r²SCAN run on Hf31RuO64 (space group Cm) finished: density = 10.32 g/cm³, energy above competing phases = 57 meV/atom, cohesive energy = 7.68 eV/atom
r²SCAN run on KBa7V4O16TeI (space group P1) finished: density = 4.42 g/cm³, energy above competing phases = 66 meV/atom, cohesive energy = 5.67 eV/atom